DFT results

| Compound | Symmetry | Case | Functional | Remark | Formation energy from the elements [eV/atom] | measured |
|---|---|---|---|---|---|---|
| tetragonal GaAlWO6 | No. 113 | - | DFT (PBE) | - | -2.24 | - |
| Pd3Bi2AlBr2 | I-4m2 | - | PBE+D3(BJ) | - | -0.46 | - |
| Ge3BiSb5Te12 | - | nanosheet | PET-OMat-S (machine-learned potential) | - | -0.13 | - |
| cubic La3ScAg4 | No. 229 | - | MS2 | doubtful: it includes the strain energy of another functional's geometry | -0.19 | - |
| orthorhombic Hg2TeO3 | No. 28 | - | PBE+D4 | doubtful: it includes the strain energy of another functional's geometry | -0.50 | - |
| trigonal Pb2GeTe3 | No. 156 | - | DFT (PBE) | doubtful: it includes the strain energy of another functional's geometry | -0.26 | - |
| orthorhombic ordered Zr0.75Ti0.25S2 | No. 25 | - | DFT (PBEsol) | doubtful: it includes the strain energy of another functional's geometry | -1.29 | - |
| orthorhombic HfTa3Se5O3 | No. 25 | - | DFT (PBE) | doubtful: it includes the strain energy of another functional's geometry | -1.41 | - |
| rhombohedral Ag3Au3Sn2 | No. 166 | - | DFT (PBE) | - | -0.04 | - |
| rhombohedral CuIrNiAl | No. 160 | - | SevenNet-l3i5 (machine-learned potential) | - | -0.22 | - |
| CuSe2NbO7 | Cmcm | - | DFT (LDA) | doubtful: it includes the strain energy of another functional's geometry | -1.51 | - |
| cadmoselite (CdSe) | - | - | revTPSS | - | -0.55 | formation enthalpy = -147.1 kJ/mol (α, 298.15 K, third-law evaluation, Knudsen effusion vapour pressure) |